Calculated properties

Within r²SCAN+rVV10, GaN in the flat-layer P6_3/mmc-type hexagonal structure (planarity imposed), with Mg on 16.7% and Sn on 16.7% of cation sites (stress-free, one quasi-random Ga32Mg8Sn8N48 cell) is found to have a N effective coordination number of 3.9 and a mean interatomic distance from N to its bonded neighbors of 2.006 Å.